Computed values

* Co3Ni (P4/mmm): MACE-MPA-0 (machine-learned potential) volume 11 Å³/atom
* monoclinic Al4Co2Ni3Pt3 (Pc), 2 + 2 superlattice: PBEsol volume 13 Å³/atom